Computed values

* Si at the Σ3 (111)[1-10] symmetric tilt grain boundary of bcc W, replacing W at the most open boundary site, coverage of one solute atom per 0.70 nm²: DFT-r2SCAN (remark: this method missed its lab check) segregation energy from substitutional solution in bulk tungsten (negative when the solute is bound) -0.33 eV